| compound | space group | system | theory | defect formation energy at mid-gap [eV] |
|---|---|---|---|---|
| YOF | P21/c | Zr on Y's site, in the growth that favours it most | r2SCAN with HSE06 band edges | -0.71 |